Calculated properties

amorphous InGaZnO₄ cooled from the melt at 270 K/ps, O atom (bonded to 1 In and 2 Ga at 1.84 to 2.24 Å), defect-free, quenched sample 3 by HSE06 on r2SCAN geometries (remark: such values missed their lab check; a learned potential made the glass) => quadrupole coupling C_Q of ¹⁷O 4.30 MHz